Simulation summary

3C-SiC (F-43m), Ni on Si's site, 3C polytype, charge -1, spin 3/2, about Td symmetry, nucleus: Si with 4 C at 1.88 to 1.89 Å, 6.16 Å from the atom with the most spin, mean of 12 alike by r2SCAN on HSE06 geometries (remark: the isotropic part lacks core polarization) → isotropic HFCC of ²⁹Si -0.52 MHz, silicon-29 dipolar hyperfine coupling constant (A∥ − A_iso)/2 -0.19 MHz
diamond cubic Si (Fd-3m), Al on Si's site next to Te on Si's site, net spin 0 μB at charge +1 and 1 μB at charge 0 by HSE06 (remark: depends on the cell's size) → offset ΔQ of the potential energy curve minima for charge states +1 and 0 0.84 amu^½ Å, maximum atomic displacement between charge states +1 and 0 0.06 angstrom
O vacancy near the interfaces of Hf0.5Zr0.5O2 over SiO2 on Si(001), 0.6 Å into the amorphous SiO2 from interface 2, the first interface of SiO2 with Hf0.5Zr0.5O2, at a site bonded to 2 Si by r2SCAN (remark: one site in one model; one charge is only metastable; not converged with the cell's size; the same calculation in HSE06 missed its lab check) → defect level (+2/0) above E_V of silicon -0.55 eV
initially clean beta-Si3N4(10-10) after adsorption of 0.8 × 10¹⁴ HBr molecules/cm², reaction HBr(g) → HBr(surface, split or whole), 1.32 nm² cell by rev-vdW-DF2//r2SCAN+rVV10 (remark: not checked against measurements; a rebuilt layer, which a real surface needn't reach) → avg. reaction energy, zero to current coverage -3.93 eV
bare Ag(111) following hydrogen adsorption, 4.6 × 10¹⁴ cm⁻² H added, reaction 1/2 H2(g) → H(surface), 0.86 nm² cell by RPBE//r2SCAN+rVV10 (remark: r2SCAN+rVV10 missed its lab check) → avg. reaction energy, zero to current coverage 0.33 eV, interval-averaged reaction energy (coverage from 3.5/nm² to the current coverage) 0.32 eV
amorphous InGaZnO4 with 6.9 OH per nm², band of the antisymmetric Si-C stretch of CH3 bonded to Si (mixed with the rock of CH3 bonded to Si; skeletal bend at Si bonded to two C and two O; one mode per cell) at the reacting site after the step O-H* + O-SiMe2(NMe2)* → (O)2SiMe2* + HNMe2 (earlier: SiMe2(NMe2)2 binds at O-H and loses NMe2 as HNMe2), 1.2 nm² cell by PBEsol (remark: not checked against measurements; one small patch, and a learned potential made the glass; the product may have lower forms) → out-of-plane IR intensity per cell 26 km/mol
Ni3Si (Pm-3m), vacancy-mediated migration of Ge, starting from Ge on Ni's site and a vacancy of Ni, whose lowest pair has Ge moved to Si's site by optB86b-vdW on r2SCAN geometries (remark: not checked against measurements; the host rearranges differently round the pair and the lone vacancy) → vacancy–solute binding energy, positive for attraction 0.33 eV
hydroxyl-covered monoclinic HfO2(001) with a bridging OH density of 7.6 × 10¹⁴ cm⁻², As atom (bonded to 3 H, and to Hf of the surface) of intact adsorbed AsH3, coverage 0.95 per nm² by PBEsol ΔSCF on r2SCAN+rVV10 geometries (remark: not checked against measurements) → XPS chemical shift of As 3d5/2 vs. As bonded to 3 H in AsH3(g) -0.88 eV
N-terminated rock-salt TaN(111) / Al-terminated θ-CuAl2(110) junction, listed from the bottom up, matched at 7:3 surface cells, strained by up to 1.6%, each crystal's close-packed rows turned from the last one's by 17° by LAK + Landauer transport (remark: the same calculation in r2SCAN missed its lab check on sharp joins of pure metals; an idealized interface; a layer is distorted or partly rebuilt) → resistance-area product 7.04 fΩ m², G/A (Landauer) 0.1264 ×10¹⁵ S/m²
ZrSiO4 (I41/amd), P on Si's site next to Y on Zr's site, charge 0, C2v symmetry, local vibrational mode: the only one by HSE06 at r2SCAN's lattice (remark: its lab check passed, but had no case like this; may lie within the host's longitudinal optical band) → wave number within the harmonic approximation 1138 cm-1
Ni2AuSn4 (R-3m) by r2SCAN+SOC + Boltzmann transport (remark: the same calculation in r2SCAN missed its lab check) → phonon-limited electrical resistivity along a at 373 K 10.5 μΩ-cm, electrical resistivity due to phonon scattering at 373 K, current along c 26.3 μΩ-cm, average electrical resistivity over crystal directions at 373 K, phonon scattering only 13.2 μΩ-cm
Al3Sc (Pm-3m), vacancy-mediated migration of Y, starting from Y on Al's site and a vacancy of Al, whose lowest pair has Y moved to Sc's site by r2SCAN (remark: this method missed its lab check) → Q at fixed vacancy concentration 0.98 eV
wurtzite AlN, N self-interstitial (N_{i}), charge -3, Cs symmetry, local vibrational mode: the only one found about its light atoms, mainly a stretch of Al-N by HSE06 at r2SCAN's lattice → wave number within the harmonic approximation 970 cm-1
a-Ga-Zn-O (cation ratio Ga:Zn = 5:1), Zn atom (bonded to 4 O; 3.21 Å from the defect) at interstitial H (charge -1; as a hydroxyl; nearest metals Ga at 2.4 Å, Ga at 2.6 Å, Zn at 2.7 Å, Ga at 3.0 Å and Ga at 3.2 Å) by HSE06 on r2SCAN geometries (remark: such values missed their lab check; a learned potential made the glass; metals trap two of the electrons; includes a lasting rearrangement of the glass) → C_Q(⁶⁷Zn) -24.4 MHz
c-In2O3, Ti-vacancy pair (Ti_{In}–V_{In}), on the In site with 6 O neighbours at a mean 2.18 Å and the In site with 6 O neighbours at a mean 2.19 Å, net spin 1 μB at charge +1 and 0 μB at charge 0 by HSE06 (remark: one charge is never the lowest (negative U)) → offset ΔQ of the potential energy curve minima for charge states +1 and 0 3.47 amu^½ Å, maximum atomic displacement between charge states +1 and 0 0.14 angstrom
thermal ALD Mo2N from MoBr4 + (CH3)2NNH2 (in that order) on Mo/N-terminated β-Mo2N(001), doses: 10 Pa for 2 s then 100 Pa for 10 s, with 5 s purges by a mean-field microkinetic model on RPBE//rev-vdW-DF2 (worse than guessing on published processes) (remark: this model missed its lab check; the model lacks some of a nitride's states, so a lack of growth may be false; growth from the precursor alone may be false; saturation is unsure, as dense layers rebuild the surface; no growth of Mo2N; that may be false, as this functional puts deposition too far uphill) → net GPC (Mo, 400 °C) -0.0054 atoms/nm², net GPC (N, 400 °C) 0.014 atoms/nm²